Computed values

* low-density a-InGaZnO$_4$ model with ρ = 4.75 g·cm⁻³, O atom (bonded to 2 Ga and 1 Zn; 2.74 Å from the defect) at interstitial H (charge -1; as a hydroxyl; nearest metals Zn at 2.5 Å, In at 2.8 Å, Ga at 2.9 Å, In at 2.9 Å and Ga at 3.5 Å): r²SCAN (remark: not checked against measurements; a learned potential made the glass; it may ionize in a larger cell; metals trap two of the electrons, and in HSE06 such forms are almost never as stable as charge +1; includes a lasting rearrangement of the glass; without the cell's charged background, about 0.2 eV higher per unit of positive charge; with the core hole its sign may differ) initial-state contribution to the O 1s binding energy shift from the average over O atoms in the defect-free film 0.31 eV, initial-state contribution to the O 1s binding energy shift, referenced to the same atom with no defect present 0.10 eV
* amorphous In-Zn-O with In:Zn = 1:3, O atom (bonded to 1 In and 3 Zn; 2.66 Å from the defect) at an O vacancy holding one H (charge -1; as H on metal; the missing O was bonded to 1 In and 3 Zn; nearest metals Zn at 1.5 Å, Zn at 1.7 Å, Zn at 1.8 Å, Zn at 2.6 Å and Zn at 2.9 Å): r²SCAN (remark: not checked against measurements; a learned potential made the glass; metals trap two of the electrons, and in HSE06 such forms are almost never as stable as charge +1; without the cell's charged background, about 0.2 eV higher per unit of positive charge; with the core hole its sign may differ) initial-state contribution to the O 1s binding energy shift from the average over O atoms in the defect-free film 0.01 eV, initial-state contribution to the O 1s binding energy shift, referenced to the same atom with no defect present -0.22 eV
* amorphous 3:1:1 indium-gallium-zinc oxide, O atom (bonded to 3 In; 3.46 Å from the defect) at an O vacancy (charge 0; the missing O was bonded to 2 In and 2 Zn; nearest metals In at 1.8 Å, Zn at 2.0 Å, Zn at 2.1 Å, In at 2.4 Å and Zn at 3.2 Å): r²SCAN (remark: not checked against measurements; a learned potential made the glass; with the core hole its sign may differ) initial-state contribution to the O 1s binding energy shift from the average over O atoms in the defect-free film -0.56 eV, initial-state contribution to the O 1s binding energy shift, referenced to the same atom with no defect present -0.15 eV
* amorphous 1:1:2 indium-gallium-zinc oxide, O atom (bonded to 2 In and 2 Zn; 3.76 Å from the defect) at interstitial H (charge +1; as a hydroxyl; nearest metals Ga at 2.4 Å, Zn at 2.5 Å, Zn at 2.6 Å, Zn at 2.8 Å and Ga at 2.9 Å): r²SCAN (remark: not checked against measurements; a learned potential made the glass; without the cell's charged background, about 0.2 eV higher per unit of positive charge; with the core hole its sign may differ) initial-state contribution to the O 1s binding energy shift from the average over O atoms in the defect-free film -0.06 eV, initial-state contribution to the O 1s binding energy shift, referenced to the same atom with no defect present 0.03 eV
* amorphous 5:1:6 indium-gallium-zinc oxide, O atom (bonded to 3 In and 1 Zn; 2.18 Å from the defect) at interstitial H (charge +1; as a hydroxyl; nearest metals Zn at 2.2 Å, Zn at 2.5 Å, In at 2.6 Å, In at 2.7 Å and Ga at 2.9 Å): r²SCAN (remark: not checked against measurements; a learned potential made the glass; without the cell's charged background, about 0.2 eV higher per unit of positive charge; with the core hole its sign may differ) initial-state contribution to the O 1s binding energy shift from the average over O atoms in the defect-free film 0.02 eV, initial-state contribution to the O 1s binding energy shift, referenced to the same atom with no defect present 0.15 eV
* ZrO$_2$/SiO$_2$ bilayer on (001) silicon, model's only O atom bonded to three Zr in the amorphous SiO2 on the channel's lower face in a stack: PBEsol on HSE06 geometries (remark: atoms' shifts narrowly missed their lab check; one small model of the interface; includes this model's interface dipole) initial-state O 1s binding-energy shift (relative to the mean line inside the amorphous SiO2 on the channel's upper face) 0.02 eV
* amorphous 3:1:2 indium-gallium-zinc oxide, O atom (bonded to 2 In, 1 Ga and 1 Zn; to 2 In and 1 Ga without the defect; 3.46 Å from the defect) at an O vacancy (charge 0; the missing O was bonded to 1 In, 2 Ga and 1 Zn; nearest metals In at 1.7 Å, Ga at 2.0 Å, Zn at 2.1 Å, Ga at 2.2 Å and In at 3.7 Å): r²SCAN (remark: not checked against measurements; a learned potential made the glass; it may ionize in a larger cell; with the core hole its sign may differ) initial-state contribution to the O 1s binding energy shift from the average over O atoms in the defect-free film -0.11 eV, initial-state contribution to the O 1s binding energy shift, referenced to the same atom with no defect present 0.30 eV
* amorphous In-Zn-O with In:Zn = 2:1, O atom (bonded to 3 In; 2.88 Å from the defect) at interstitial H (charge -1; as a hydroxyl; nearest metals In at 2.5 Å, In at 2.8 Å, In at 2.8 Å, In at 3.1 Å and In at 3.4 Å): r²SCAN (remark: not checked against measurements; a learned potential made the glass; metals trap two of the electrons, and in HSE06 such forms are almost never as stable as charge +1; includes a lasting rearrangement of the glass; without the cell's charged background, about 0.2 eV higher per unit of positive charge; with the core hole its sign may differ) initial-state contribution to the O 1s binding energy shift from the average over O atoms in the defect-free film -0.30 eV, initial-state contribution to the O 1s binding energy shift, referenced to the same atom with no defect present -0.11 eV
* amorphous 3:2:1 indium-gallium-zinc oxide, O atom (bonded to 2 Ga and 2 Zn; 3.66 Å from the defect) at interstitial H (charge +1; as a hydroxyl; nearest metals In at 2.4 Å, In at 2.6 Å, Ga at 2.6 Å, Ga at 2.6 Å and Zn at 2.7 Å): r²SCAN (remark: not checked against measurements; a learned potential made the glass; without the cell's charged background, about 0.2 eV higher per unit of positive charge; with the core hole its sign may differ) initial-state contribution to the O 1s binding energy shift from the average over O atoms in the defect-free film 0.70 eV, initial-state contribution to the O 1s binding energy shift, referenced to the same atom with no defect present 0.27 eV
* Ga$_2$O$_3$ in the amorphous state, O atom (neighbours Ga at 1.83 Å (which has 4 O), Ga at 1.92 Å (5 O), Ga at 1.93 Å (4 O)), defect-free, melt-quenched sample 2: r²SCAN (remark: not checked against measurements; a learned potential made the glass) initial-state contribution to the O 1s binding energy shift from the average over O atoms in the defect-free film 0.19 eV
* amorphous Ga-Zn-O with Ga:Zn = 1:1, O atom (bonded to 1 Ga and 2 Zn; 3.14 Å from the defect) at an O vacancy (charge +2; the missing O was bonded to 2 Ga and 2 Zn; nearest metals Ga at 2.5 Å, Zn at 2.6 Å, Zn at 3.0 Å, Ga at 3.1 Å and Zn at 3.1 Å): r²SCAN (remark: not checked against measurements; a learned potential made the glass; without the cell's charged background, about 0.2 eV higher per unit of positive charge; with the core hole its sign may differ) initial-state contribution to the O 1s binding energy shift from the average over O atoms in the defect-free film -0.43 eV, initial-state contribution to the O 1s binding energy shift, referenced to the same atom with no defect present -0.06 eV
* amorphous In-Ga-O with In:Ga = 1:1, O atom (bonded to 1 In and 2 Ga; 2.87 Å from the defect) at interstitial H (charge -1; as H on metal; nearest metals Ga at 1.8 Å, In at 2.0 Å, In at 2.7 Å, In at 3.1 Å and In at 3.4 Å): r²SCAN (remark: not checked against measurements; a learned potential made the glass; usually not the lowest form at this charge; includes a lasting rearrangement of the glass; without the cell's charged background, about 0.2 eV higher per unit of positive charge; with the core hole its sign may differ) initial-state contribution to the O 1s binding energy shift from the average over O atoms in the defect-free film -0.26 eV, initial-state contribution to the O 1s binding energy shift, referenced to the same atom with no defect present -0.29 eV
* amorphous In-Ga-Zn oxide (In:Ga:Zn = 1:3:2), O atom (neighbours Ga at 1.86 Å (which has 3 O), Zn at 2.08 Å (4 O), In at 2.29 Å (6 O), In at 2.47 Å (6 O); 2.44 Å from the defect) at an O vacancy holding one H (charge +1; as H on metal; the missing O was bonded to 1 In and 3 Ga; nearest metals Ga at 1.6 Å, Ga at 2.3 Å, In at 2.4 Å, Ga at 2.5 Å and Ga at 3.1 Å): r²SCAN (remark: not checked against measurements; a learned potential made the glass; without the cell's charged background, about 0.2 eV higher per unit of positive charge; with the core hole its sign may differ) initial-state contribution to the O 1s binding energy shift from the average over O atoms in the defect-free film 0.23 eV, initial-state contribution to the O 1s binding energy shift, referenced to the same atom with no defect present 0.49 eV
* amorphous In-Ga-Zn oxide (In:Ga:Zn = 1:1:4), O atom (bonded to 1 In and 3 Zn; 2.84 Å from the defect) at interstitial H (charge -1; as a hydroxyl; nearest metals Ga at 2.5 Å, Zn at 2.6 Å, Zn at 2.6 Å, In at 2.6 Å and Zn at 2.7 Å): r²SCAN (remark: not checked against measurements; a learned potential made the glass; it may ionize in a larger cell; metals trap two of the electrons, and in HSE06 such forms are almost never as stable as charge +1; without the cell's charged background, about 0.2 eV higher per unit of positive charge; with the core hole its sign may differ) initial-state contribution to the O 1s binding energy shift from the average over O atoms in the defect-free film -0.26 eV, initial-state contribution to the O 1s binding energy shift, referenced to the same atom with no defect present 0.12 eV
* amorphous In-Zn-O with In:Zn = 1:5, O atom (bonded to 1 In and 3 Zn; 2.48 Å from the defect) at interstitial H (charge -1; as H on metal; nearest metals Zn at 1.7 Å, Zn at 1.9 Å, Zn at 2.3 Å, Zn at 2.6 Å and Zn at 3.1 Å): r²SCAN (remark: not checked against measurements; a learned potential made the glass; usually not the lowest form at this charge; without the cell's charged background, about 0.2 eV higher per unit of positive charge; with the core hole its sign may differ) initial-state contribution to the O 1s binding energy shift from the average over O atoms in the defect-free film 0.03 eV, initial-state contribution to the O 1s binding energy shift, referenced to the same atom with no defect present -0.30 eV
* amorphous 1:3:6 indium-gallium-zinc oxide, O atom (bonded to 1 In and 3 Zn; 3.30 Å from the defect) at an O vacancy (charge 0; the missing O was bonded to 2 Ga and 1 Zn; nearest metals Ga at 1.3 Å, Ga at 1.7 Å, Zn at 2.3 Å, Ga at 3.1 Å and Zn at 3.1 Å): r²SCAN (remark: not checked against measurements; a learned potential made the glass; with the core hole its sign may differ) initial-state contribution to the O 1s binding energy shift from the average over O atoms in the defect-free film 0.22 eV, initial-state contribution to the O 1s binding energy shift, referenced to the same atom with no defect present 0.09 eV